We ran HSE06 on the C–vacancy complex (CO–VO) in m-HfO2 (first O site 4-coordinate by Hf, mean 2.20 Å, second O site 3-coordinate by Hf, mean 2.08 Å, spin-only moments 0 μB (charge +2) and 1 μB (charge +1), charge +2 in a higher-lying local minimum) (remark: one charge is never the lowest (negative U); a lower electronic state was found; one vibration describes it poorly; such values missed their lab check) and found that its Huang–Rhys factor S for relaxation in charge state +2 from the geometry of charge state +1 is 41, its effective vibrational energy ħΩ of the charge +2 state along the +2/+1 configuration coordinate is 33 meV, its Huang–Rhys factor S for relaxation in charge state +1 from the geometry of charge state +2 is 96 and its effective vibrational energy ħΩ of the charge +1 state along the +2/+1 configuration coordinate is 32 meV. We ran r2SCAN on the Ca–vacancy complex (CaGa–VGa) in monoclinic Ga2O3 (Ga sites: CN = 4 to O, d_avg = 1.84 Å, and CN = 4 to O, d_avg = 1.84 Å, M = 3 μB (q = +3), 4 μB (q = +2)) (remark: it has rearranged away from the named sites; the same atoms are lower as another defect; the spin is unsure; one charge is never the lowest (negative U); one vibration describes it poorly; one charge would lose its carrier to a band; from an extrapolated curve; such values missed their lab check) and found that its Huang–Rhys factor S for relaxation in charge state +3 from the geometry of charge state +2 is 48 and its Huang–Rhys factor S for relaxation in charge state +2 from the geometry of charge state +3 is 130. When the As–C complex (AsGe–CGe) in diamond-cubic Ge (total spin moment of 0 μB in the +1 charge state and 1 μB in the 0 charge state) is calculated with DD-r²SCAN (remark: a lower electronic state was found; the pair isn't bound at some charges; one vibration describes it poorly; such values missed their lab check), the Huang–Rhys factor S for relaxation in charge state +1 from the geometry of charge state 0 is 23, the effective vibrational energy ħΩ of the charge +1 state along the +1/0 configuration coordinate is 26 meV and the effective vibrational energy ħΩ of the charge 0 state along the +1/0 configuration coordinate is 13 meV. When Ge on Al's site next to a vacancy of O in alpha-Al2O3 [R-3c] (net spin 0 μB at charge -1 and 1 μB at charge -2) is calculated with HISS (remark: one vibration describes it poorly; such values missed their lab check), the Huang–Rhys factor S for relaxation in charge state -1 from the geometry of charge state -2 is 46, the effective vibrational energy ħΩ of the charge -1 state along the -1/-2 configuration coordinate is 26 meV, the Huang–Rhys factor S for relaxation in charge state -2 from the geometry of charge state -1 is 78 and the effective vibrational energy ħΩ of the charge -2 state along the -1/-2 configuration coordinate is 27 meV. We ran r2SCAN on an In antisite on the P site (InP) in zinc-blende InP [F-43m, cubic] (total spin moment of 0 μB in the +4 charge state and 1 μB in the +3 charge state) (remark: one charge is never the lowest (negative U); one vibration describes it poorly; one charge would lose its carrier to a band; from an extrapolated curve; such values missed their lab check) and found that its Huang–Rhys factor S for relaxation in charge state +4 from the geometry of charge state +3 is 53. When O-site As (AsO) in wurtzite OZn [P6_3mc, hexagonal] (total spin moment of 0 μB in the +5 charge state and 1 μB in the +4 charge state, with a metastable structure in the +5 charge state) is calculated with HISS (remark: it has rearranged away from the named sites; one charge is never the lowest (negative U); the same atoms are lower as another defect; an unsure charge correction; one vibration describes it poorly; from an extrapolated curve; such values missed their lab check), the Huang–Rhys factor S for relaxation in charge state +4 from the geometry of charge state +5 is 110. When Ge on Hf's site in HfZrO4 [Pc] (net spin 0 μB at charge 0 and 1 μB at charge -1) is calculated with r2SCAN (remark: one charge is never the lowest (negative U); one vibration describes it poorly; such values missed their lab check), the Huang–Rhys factor S for relaxation in charge state 0 from the geometry of charge state -1 is 39, the effective vibrational energy ħΩ of the charge 0 state along the 0/-1 configuration coordinate is 38 meV and the effective vibrational energy ħΩ of the charge -1 state along the 0/-1 configuration coordinate is 29 meV. We ran HISS on a missing Zr atom (VZr) in O4SiZr [I4_1/amd, tetragonal] (total spin moment of 0 μB in the -2 charge state and 1 μB in the -3 charge state) (remark: a lower electronic state was found; one charge is never the lowest (negative U); one vibration describes it poorly; such values missed their lab check) and found that its Huang–Rhys factor S for relaxation in charge state -2 from the geometry of charge state -3 is 34, its effective vibrational energy ħΩ of the charge -2 state along the -2/-3 configuration coordinate is 108 meV, its Huang–Rhys factor S for relaxation in charge state -3 from the geometry of charge state -2 is 140 and its effective vibrational energy ħΩ of the charge -3 state along the -2/-3 configuration coordinate is 35 meV. We ran HSE06 on the Li–F complex (Li_{Ga}–F_{i}) in wurtzite GaN (total spin moment of 0 μB in the -1 charge state and 1 μB in the -2 charge state) (remark: a lower electronic state was found; one vibration describes it poorly; such values missed their lab check) and found that its Huang–Rhys factor S for relaxation in charge state -1 from the geometry of charge state -2 is 74, its effective vibrational energy ħΩ of the charge -1 state along the -1/-2 configuration coordinate is 27 meV and its effective vibrational energy ħΩ of the charge -2 state along the -1/-2 configuration coordinate is 36 meV. When the Ge–H complex (Ge_{Si}–H_{i}) in β-N4Si3 (total spin moment of 0 μB in the +1 charge state and 1 μB in the 0 charge state) is calculated with HISS (remark: it has rearranged away from the named sites; one charge is never the lowest (negative U); one vibration describes it poorly; such values missed their lab check), the Huang–Rhys factor S for relaxation in charge state +1 from the geometry of charge state 0 is 73, the effective vibrational energy ħΩ of the charge +1 state along the +1/0 configuration coordinate is 46 meV, the effective vibrational energy ħΩ of the charge 0 state along the +1/0 configuration coordinate is 40 meV and the photoluminescence linewidth at 0 K for recombination of a valence-band hole with the defect in charge state 0 is 0.44 eV. When a B self-interstitial (B_{i}) in c-BN (total spin moment of 0 μB in the +3 charge state and 1 μB in the +2 charge state) is calculated with HISS (remark: one charge is never the lowest (negative U); one vibration describes it poorly; such values missed their lab check), the Huang–Rhys factor S for relaxation in charge state +3 from the geometry of charge state +2 is 22, the effective vibrational energy ħΩ of the charge +3 state along the +3/+2 configuration coordinate is 101 meV, the effective vibrational energy ħΩ of the charge +2 state along the +3/+2 configuration coordinate is 79 meV and the photoluminescence linewidth at 0 K for recombination of a valence-band hole with the defect in charge state +2 is 0.61 eV. When the Hf–F complex (Hf_{Si}–F_{i}) in quartz (O2Si) [P3_221, trigonal] (total spin moment of 0 μB in the +1 charge state and 1 μB in the 0 charge state, with a metastable structure in the +1 charge state) is calculated with HISS (remark: the same atoms are lower as another defect; a lower electronic state was found; one vibration describes it poorly; such values missed their lab check), the Huang–Rhys factor S for relaxation in charge state +1 from the geometry of charge state 0 is 60, the effective vibrational energy ħΩ of the charge +1 state along the +1/0 configuration coordinate is 39 meV, the Huang–Rhys factor S for relaxation in charge state 0 from the geometry of charge state +1 is 190, the effective vibrational energy ħΩ of the charge 0 state along the +1/0 configuration coordinate is 26 meV and the emission bandwidth at 0 K for electron capture by a center of charge +1 is 1.21 eV. When Ge on Y's site in cubic Y2O3 [Ia-3] (on the Y site with 6 O neighbours at a mean 2.28 Å, net spin 0 μB at charge -1 and 1 μB at charge -2, in a metastable form at charge -1) is calculated with HISS (remark: one vibration describes it poorly; such values missed their lab check), the Huang–Rhys factor S for relaxation in charge state -1 from the geometry of charge state -2 is 62, the effective vibrational energy ħΩ of the charge -1 state along the -1/-2 configuration coordinate is 22 meV and the effective vibrational energy ħΩ of the charge -2 state along the -1/-2 configuration coordinate is 21 meV. When Se-site P (PSe) in zinc-blende SeZn (total spin moment of 0 μB in the +1 charge state and 1 μB in the 0 charge state) is calculated with r2SCAN (remark: one vibration describes it poorly; one charge would lose its carrier to a band; from an extrapolated curve; such values missed their lab check), the Huang–Rhys factor S for relaxation in charge state +1 from the geometry of charge state 0 is 27. When P-site Cl (ClP) in zinc-blende GaP [F-43m, cubic] (total spin moment of 1 μB in the +1 charge state and 0 μB in the 0 charge state) is calculated with HSE06 (remark: one charge is never the lowest (negative U); one vibration describes it poorly; such values missed their lab check), the Huang–Rhys factor S for relaxation in charge state +1 from the geometry of charge state 0 is 110, the effective vibrational energy ħΩ of the charge +1 state along the +1/0 configuration coordinate is 13 meV, the Huang–Rhys factor S for relaxation in charge state 0 from the geometry of charge state +1 is 29 and the effective vibrational energy ħΩ of the charge 0 state along the +1/0 configuration coordinate is 19 meV. When an interstitial H atom (H_{i}) in 2H-S2W (total spin moment of 0 μB in the +1 charge state and 1 μB in the 0 charge state, with a metastable structure in the +1 charge state) is calculated with r2SCAN (remark: one vibration describes it poorly; from an extrapolated curve; such values missed their lab check), the Huang–Rhys factor S for relaxation in charge state 0 from the geometry of charge state +1 is 8.8.